Q: What does r2SCAN+rVV10 give for In2SnF4 (indium tin fluoride) (I4/mmm)?
A: The heat of formation is -2.05 eV per atom.

Task: estimate the rSCAN result for SiSSe (I212121).
Answer: heat of formation -0.62 eV per atom

Q: What does GGA-PBEsol give for Pb2SnSe2Te (P3m1)?
A: The heat of formation is -0.45 eV per atom.

Task: estimate the HSE result for TiMoGe4 (Cmmm) (remark: doubtful: it includes the strain energy of another functional's geometry).
Answer: heat of formation -0.22 eV per atom

Q: What does MS2 give for Ba2ScAsO6 (Fm-3m) (remark: doubtful: it includes the strain energy of another functional's geometry)?
A: The heat of formation is -2.80 eV per atom.

Task: estimate the r²SCAN result for In2CuAgS2Te2 (C2).
Answer: heat of formation -0.46 eV per atom

Task: estimate the GGA-PBEsol result for ordered PbCdS1.5Te0.5 (Cm).
Answer: heat of formation -0.46 eV per atom

Task: estimate the r²SCAN result for Mg5CdS4Te2 (P3m1).
Answer: heat of formation -1.28 eV per atom